DFT results

r²SCAN+rVV10 run on amorphous hafnium barium zirconium oxide (Hf0.53Ba0.35Zr0.12O1.65) (remark: a learned potential made the glass) finished: Cahill-Pohl minimum thermal conductivity at 300 K = 0.67 W/(m K), Cahill-Pohl minimum thermal conductivity at high temperature = 0.71 W/(m K), longitudinal speed of sound = 3.94 km/s, transverse speed of sound = 2.04 km/s
r²SCAN+rVV10 run on a-Te-Ge-As (32 at.% Ge and 24 at.% As, balance Te) (remark: a learned potential made the glass; its conductivities tend to be high) finished: Cahill-Pohl minimum thermal conductivity at 300 K = 0.30 W/(m K), Cahill-Pohl minimum thermal conductivity at high temperature = 0.31 W/(m K), longitudinal speed of sound = 2.55 km/s, transverse speed of sound = 1.41 km/s
r²SCAN+rVV10 run on amorphous Ga68In32 oxide (remark: a learned potential made the glass) finished: Cahill-Pohl minimum thermal conductivity at 300 K = 0.98 W/(m K), Cahill-Pohl minimum thermal conductivity at high temperature = 1.1 W/(m K), longitudinal speed of sound = 5.20 km/s, transverse speed of sound = 2.72 km/s
r²SCAN+rVV10 run on amorphous hafnium magnesium lanthanum oxide (Hf0.85Mg0.1La0.05O1.875) (remark: a learned potential made the glass) finished: Cahill-Pohl minimum thermal conductivity at 300 K = 0.90 W/(m K), Cahill-Pohl minimum thermal conductivity at high temperature = 1.0 W/(m K), longitudinal speed of sound = 4.78 km/s, transverse speed of sound = 2.42 km/s
r²SCAN+rVV10 run on amorphous zirconium titanium tantalum lutetium oxide (Zr0.45Ti0.27Ta0.21Lu0.07O2.07) (remark: a learned potential made the glass) finished: Cahill-Pohl minimum thermal conductivity at 300 K = 1.0 W/(m K), Cahill-Pohl minimum thermal conductivity at high temperature = 1.2 W/(m K), longitudinal speed of sound = 5.46 km/s, transverse speed of sound = 2.89 km/s
r²SCAN+rVV10 run on amorphous Al83Lu12Si5 oxide (remark: a learned potential made the glass) finished: Cahill-Pohl minimum thermal conductivity at 300 K = 1.3 W/(m K), Cahill-Pohl minimum thermal conductivity at high temperature = 1.6 W/(m K), longitudinal speed of sound = 6.72 km/s, transverse speed of sound = 3.75 km/s
r²SCAN+rVV10 run on amorphous C50H50 at 2.273 g/cm³ (remark: a learned potential made the glass; the glass is under strong stress) finished: Cahill-Pohl minimum thermal conductivity at 300 K = 2.1 W/(m K), Cahill-Pohl minimum thermal conductivity at high temperature = 5.3 W/(m K), longitudinal speed of sound = 12.9 km/s, transverse speed of sound = 6.99 km/s
r²SCAN+rVV10 run on amorphous La32Lu30Al20Hf18 oxide (remark: a learned potential made the glass) finished: Cahill-Pohl minimum thermal conductivity at 300 K = 0.84 W/(m K), Cahill-Pohl minimum thermal conductivity at high temperature = 0.93 W/(m K), longitudinal speed of sound = 4.76 km/s, transverse speed of sound = 2.45 km/s
r²SCAN+rVV10 run on a-SiC8.091 (ρ = 3.146 g/cm³) (remark: a learned potential made the glass) finished: Cahill-Pohl minimum thermal conductivity at 300 K = 1.9 W/(m K), Cahill-Pohl minimum thermal conductivity at high temperature = 4.6 W/(m K), longitudinal speed of sound = 13.9 km/s, transverse speed of sound = 8.65 km/s
r²SCAN+rVV10 run on a-Te-S-Ag-Ge (20 at.% S, 15 at.% Ag and 9 at.% Ge, balance Te) (remark: a learned potential made the glass; its conductivities tend to be high) finished: Cahill-Pohl minimum thermal conductivity at 300 K = 0.30 W/(m K), Cahill-Pohl minimum thermal conductivity at high temperature = 0.30 W/(m K), longitudinal speed of sound = 2.54 km/s, transverse speed of sound = 1.33 km/s
r²SCAN+rVV10 run on amorphous zirconium aluminum niobium yttrium oxide (Zr0.36Al0.26Nb0.23Y0.15O1.91) (remark: a learned potential made the glass) finished: Cahill-Pohl minimum thermal conductivity at 300 K = 1.1 W/(m K), Cahill-Pohl minimum thermal conductivity at high temperature = 1.3 W/(m K), longitudinal speed of sound = 6.02 km/s, transverse speed of sound = 3.08 km/s
r²SCAN+rVV10 run on a-Sb-Se-As (34 at.% Se and 26 at.% As, balance Sb) (remark: a learned potential made the glass; its conductivities tend to be high) finished: Cahill-Pohl minimum thermal conductivity at 300 K = 0.31 W/(m K), Cahill-Pohl minimum thermal conductivity at high temperature = 0.31 W/(m K), longitudinal speed of sound = 2.54 km/s, transverse speed of sound = 1.38 km/s